{"compound": "SrRu2O6", "space_group": "P-31m", "system": "C substituting for O, 16.7% C", "method": "PBEsol", "remark": "doubtful", "net spin moment of the cell [μB]": 0.305, "largest spin moment on one atom [μB]": 0.074}
{"compound": "Al4P2AsSb", "space_group": "I-4", "system": "Se substituting for P (site 1 of 2), 1 in 8", "method": "r²SCAN", "remark": "doubtful", "net spin moment of the cell [μB]": 0.102, "largest spin moment on one atom [μB]": 0.001}
{"compound": "chalcopyrite CuGaS2", "space_group": "I-42d", "system": "Fe substituting for Ga, 1 in 8", "method": "r2SCAN+rVV10", "net spin moment of the cell [μB]": 5, "largest spin moment on one atom [μB]": 3.581}
{"compound": "bridgmanite (MgSiO3)", "space_group": "Pnma", "system": "H substituting for O (4-fold site), 1 in 24", "method": "vdW-DF2", "net spin moment of the cell [μB]": 1, "largest spin moment on one atom [μB]": 0.171}